First-principles data

tantalum impurity at the (10-12)[1-210] symmetric tilt boundary in hexagonal close-packed ruthenium, most stable site, solute coverage of 1 atom per 0.69 nm² / r²SCAN / nearest Ru neighbour distance from the Ta solute: 2.60 Å / q_Bader of the Ta solute: 1.40 e / Voronoi cell volume of the Ta solute: 15.2 Å3